r²SCAN+rVV10 gives a single Ge adatom on Rh(111) (remark: this method missed its lab check on barriers; the slab's magnetism may be an artefact) a surface migration energy by the hopping mechanism, easiest direction of 0.230 eV. DFT-PBEsol predicts that Ge/Pt(100) (single adatom) (remark: the same calculation in r2SCAN+rVV10 missed its lab check on barriers) has a surface migration energy by the hopping mechanism, easiest direction of 1.040 eV. r²SCAN+rVV10 predicts that W/Ag(111) (single adatom, 1.5% biaxial compression) (remark: not checked against measurements) has a surface migration energy by the hopping mechanism, easiest direction of 0.033 eV. rev-vdW-DF2 predicts that a single Ta adatom on bare WC(0001), ending in W (remark: the same calculation in r2SCAN+rVV10 missed its lab check on barriers) has a surface migration energy by the hopping mechanism, easiest direction of 0.391 eV. r²SCAN+rVV10 predicts that Bi/TiC(100) (single adatom, bare surface) (remark: this method missed its lab check on barriers) has a surface migration energy by the hopping mechanism, easiest direction of 0.217 eV. RPBE gives a single Na adatom on Au(111) (remark: the same calculation in r2SCAN+rVV10 missed its lab check on barriers) a surface migration energy by the hopping mechanism, easiest direction of 0.020 eV. RPBE gives an isolated W adatom on Cu(111) under 1.5% biaxial tensile strain (remark: not checked against measurements) a surface migration energy by the hopping mechanism, easiest direction of 0.015 eV. r²SCAN+rVV10 predicts that a single Pt adatom on 1L-WS2 (remark: this method missed its lab check on barriers) has a surface migration energy by the hopping mechanism, easiest direction of 0.564 eV. RPBE gives N/Al(110) (single adatom) (remark: the same calculation in r2SCAN+rVV10 missed its lab check on barriers) a surface migration energy by the hopping mechanism, easiest direction of 0.634 eV. r²SCAN+rVV10 gives an isolated Co adatom on Mo(110) with 25% Ir in the top layer (remark: not checked against measurements; the added element's arrangement is assumed) a surface migration energy by the hopping mechanism, easiest direction of 0.700 eV. r²SCAN+rVV10 predicts that C/RuO2(110) (single adatom, bare surface) (remark: this method missed its lab check on barriers; the adatom is metastable, as it's lower once it enters or rearranges the surface; it may sink or react before it hops; the slab's magnetism may be an artefact) has a surface migration energy by the hopping mechanism, easiest direction of 2.174 eV. r²SCAN+rVV10 gives a single Al adatom on monolayer WSe2 under 3% of biaxial tension (remark: this method missed its lab check on barriers; may depend on the cell and k-mesh) a surface migration energy by the hopping mechanism, easiest direction of 0.332 eV. r²SCAN+rVV10 predicts that C/RuAl(110) (single adatom, bare surface) (remark: this method missed its lab check on barriers; the program warned about an electronic state; the slab's magnetism may be an artefact) has a surface migration energy by the hopping mechanism, easiest direction of 1.755 eV. rev-vdW-DF2 predicts that a single Ru adatom on graphene under 1.5% of biaxial tension (remark: the same calculation in r2SCAN+rVV10 missed its lab check on barriers) has a surface migration energy by the hopping mechanism, easiest direction of 0.673 eV. RPBE predicts that a single Mn adatom on Ir(100) (remark: the same calculation in r2SCAN+rVV10 missed its lab check on barriers) has a surface migration energy by the hopping mechanism, easiest direction of 0.700 eV. r²SCAN+rVV10 predicts that a single Sn atom adsorbed on the H-passivated Si(100)-2×1 surface with one H per dimer atom (remark: this method missed its lab check on barriers; the search for paths was incomplete; a lower route may have been missed; assumes that the spin changes freely along the path) has a surface migration energy by the hopping mechanism, easiest direction of 1.581 eV.